Task: estimate the ωB97M-V//r2SCAN+rVV10 result for the reaction O-H* + Si(nPr)(OMe)3 → O-Si(nPr)(OMe)2* + MeOH (first ligand exchange) on non-crystalline SiO2 with 4.1 surface OH per nm² (cell cross-section 1.45 nm² parallel to the surface) (remark: r2SCAN+rVV10 missed its lab check on barriers; one patch of a glass that a learned potential made).
Answer: forward reaction barrier from the adsorbed state 1.48 eV, TS energy vs. separated reactants 0.01 eV, reverse activation energy from the adsorbed products 1.45 eV and max(Ej − Ei) over all states i and later states j of the reaction path, including the desorbed state 1.48 eV

Q: What does HSE06-D3(BJ)//r2SCAN+rVV10 give for the etch step (*Ge)2(*GeCl)SiCl + HCl(g) → (*Ge)2SiCl2 + *GeHCl (HCl breaking the Si-Ge dimer bond; Ge in place of three of the site's Si neighbours) on dimer-reconstructed Si(100)-(2×1) surface with each dimer atom capped by one Cl (simulation cell with a 1.18 nm² cross-section parallel to the surface) (remark: r2SCAN+rVV10 missed its lab check on barriers)?
A: The intrinsic barrier from the adsorbed state is 1.87 eV, the ETS relative to the separated reactants is 1.68 eV and the Eb,rev is 1.61 eV.